r2SCAN gives SrIrPdAl2 (P4/nmm) a resistivity–mean free path product along the worst axis of 23.3 ×10⁻¹⁶ Ω m².
r²SCAN+rVV10 gives C6H20FeN14O8 (P-1, no. 2) a hole effective mass along a direction 6° from [111] of 36 m₀.
r²SCAN+rVV10 gives Y6IrSb2 (P-62m) a shear elastic modulus of 34.4 GPa, a modulus of elasticity in tension of 89.0 GPa, a Poisson's ratio ν of 0.29, a theoretical density of 6.61 g/cm^3, a bulk modulus of 71.7 GPa and an A^U of 0.54.
r2SCAN predicts that Pd4Ag3Bi (I4/mmm, no. 139) has a bare plasma frequency ω_pl of 5.10 eV, a root-mean-square Fermi velocity of 7.36 ×10⁵ m/s, a λ × ρ_0 of 14.5 ×10⁻¹⁶ Ω m², a smallest principal plasma frequency of 4.29 eV, a maximum Drude plasma frequency of 5.47 eV and a ρλ product along the best axis of 12.5 ×10⁻¹⁶ Ω m².
r²SCAN+SOC gives La3SbO3 (C2/m, no. 12) an electronic band gap at the r2SCAN+SOC level of 0.96 eV.
r²SCAN+U+rVV10 gives Mn2H2I7 (P1, no. 1) a bare plasma frequency ω_pl of 0.50 eV, a root-mean-square Fermi velocity of 1.44 ×10⁵ m/s, a λ × ρ_0 of 309 ×10⁻¹⁶ Ω m², a smallest principal plasma frequency of 0.18 eV, a maximum Drude plasma frequency of 0.62 eV and a ρλ product along the best axis of 201 ×10⁻¹⁶ Ω m².
r²SCAN+U predicts that vanadium(IV) carbonate (C2/c, no. 15) has a magnetic moment at the V site of 0.82 μ_B.
r2SCAN predicts that LiAg2PSe4 (I-4, no. 82) has a formation energy of -0.4 eV atom⁻¹.
r2SCAN gives Ba2In3Ga5 (P-4m2, no. 115) a barium 5d density of states at the Fermi energy per eV per barium atom of 0.21, an indium 5s density of states at the Fermi energy per eV per indium atom of 0.032, an indium 5p density of states at the Fermi energy per eV per indium atom of 0.27, a gallium 4s density of states at the Fermi energy per eV per gallium atom of 0.060 and a gallium 4p density of states at the Fermi energy per eV per gallium atom of 0.25.
r²SCAN+U gives Mg3V2Si4O14 (C2/c, no. 15) a VBM offset between the two spin channels of 2.46 eV and an energy separation between the spin-up and spin-down conduction band minima of 0.93 eV.
r2SCAN predicts that Ca4AuIn (C2/c) has a formation energy of -0.5 eV atom⁻¹.
r²SCAN+U predicts that MnSnWO6 (P-31c, no. 163) has an average QTAIM atomic volume of Mn of 10.6 Å³, an average QTAIM atomic volume of Sn of 9.9 Å³, an average QTAIM atomic volume of W of 8.5 Å³ and an average QTAIM atomic volume of O of 13.3 Å³.
r²SCAN+rVV10 gives Cu2As2Se5 (C2/m, no. 12) a number of 3d electrons per copper atom in filled states of 9.6, a band center ε_3d − E_F of occupied Cu states of -2.72 eV, a number of 4s electrons per arsenic atom in filled states of 1.8, a band center ε_4s − E_F of occupied As states of -11.05 eV, a number of 4p electrons per arsenic atom in filled states of 2.9 and a number of 4p electrons per selenium atom in filled states of 4.4.
r²SCAN+rVV10 predicts that TlGeBrF2 (P21/m, no. 11) has an effective mass of electrons at an angle of 18° to the crystallographic a axis of 0.30 m₀, an electron m* (∥ b) of 1.0 m₀ and a m_e* at 18° from the ab-plane normal of 2.1 m₀.
r²SCAN+U shifted to the HSE06 gap predicts that ZnCrAsO6 (P42nm) has a calculated blueshift of the absorption onset from the bandgap of 0.24 eV, a direct absorption edge (α = 10 μm⁻¹) of 1.42 eV, a direct contribution to the absorption coefficient at 589 nm of 42 per μm and a maximum theoretical PV efficiency for a 0.5-micrometer-thick absorber (direct absorption only) of 26.4 %.
r²SCAN+U shifted to the HSE06 gap predicts that Co5(HPO4)2(PO4)2·4H2O (C2/c) has a n(0) of 1.68, a high-frequency relative permittivity of 2.81, an index of refraction at 589 nm of 1.69, a double refraction at long wavelengths of 0.006, a birefringence at 589 nm of 0.006 and an Abbe's number of 62.
r2SCAN gives Sr2Ni3N2 (Cmce, no. 64) a density of electronic states at ε_F of 0.37 per eV per atom.
r2SCAN gives Ag12Au3Ga (P4/mmm, no. 123) an Ag–Ag nearest-neighbor distance of 2.87 Å, an Ag–Ga nearest-neighbor distance of 2.87 Å and an Ag–Au nearest-neighbor distance of 2.90 Å.
r2SCAN predicts that VRuRhGe (I-4m2, no. 119) has a magnitude of the Ge quadrupole coupling constant of 5.52 MHz and a highest-frequency Ge NQR line of 0.920 MHz.
r2SCAN gives MgGaGe (R-3m, no. 166) a Ga–Ge nearest-neighbor distance of 2.54 Å and a Mg–Ge nearest-neighbor distance of 2.73 Å.
r2SCAN gives HfSnSb (P4/nmm) a V_zz at the Sb nucleus of 3.50 ×10²¹ V/m², a η_Q(Sb) of 0.00, a magnitude of the Sb quadrupole coupling constant of 46.0 MHz and a highest-frequency Sb NQR line of 13.8 MHz.
r2SCAN predicts that LaPtAl11 (C2/m) has an unscreened Drude plasma frequency ħω_p of 5.85 eV, a lowest bare plasma energy over all polarisations of 4.86 eV, a lowest plasmon energy of 15.25 eV, a negative of the ratio of the real to the imaginary part of the permittivity at 633 nm of 0.94, a solar energy absorption of an opaque layer of 21 % and a daylight transmittance of a 10 nm film of 13 %.
HSE06 gives Cr2P5O16 (P2/c) a calculated min. direct gap of 0.64 eV.
r²SCAN+U predicts that Ni2FeSbO6 (R3) has an elastic stiffness constant C11 of 333 GPa, an elastic stiffness constant C12 of 147 GPa, an elastic stiffness constant C13 of 134 GPa, an elastic stiffness constant C33 of 297 GPa, an elastic stiffness constant C44 of 94.8 GPa and an elastic stiffness constant C14 of 1.6 GPa.
r²SCAN+rVV10 predicts that the 121Sb Mössbauer parameters of Pd5SbSe2 (I4/mmm, no. 139) has an isomer shift at Sb nuclei (InSb standard) of 0.78 mm/s, a quadrupole coupling eQV_zz at the Sb site of -0.83 mm/s, a V_zz at the Sb nucleus of 1.90 ×10²¹ V/m² and a η_Q(Sb) of 0.00.
r2SCAN gives Ti2RhPdAl2 (P-6m2) a density of electronic states at ε_F of 0.57 per eV per atom.
r²SCAN+rVV10 gives NH4HF2 (Pmna) an energy above the hull (EAH) of 0.0 meV atom⁻¹, a cohesive energy per atom of 3.46 eV atom⁻¹ and a theoretical density of 1.61 g/cm^3. As measured, it has a density of 1.5 g/cm³ (solid, 298 K).
r2SCAN predicts that LaNiCuAl2 (P4/nmm, no. 129) has a formation energy of -0.5 eV atom⁻¹.
r2SCAN gives BaNb2O6 (P-31m) a ΔE(VB1–VB2) of 0.32 eV.
r2SCAN predicts that Ba2ScTeO6 (Fm-3m) has a highest-frequency O NQR line of 1.54 MHz.
r2SCAN predicts that Y8Si3SeS4 (R-3m, no. 166) has a resistivity–mean free path product along the worst axis of 27.7 ×10⁻¹⁶ Ω m².
r²SCAN+U+rVV10 gives Rb2NiCl6 (Fm-3m, no. 225) an atomic volume of 25 Å^3/atom.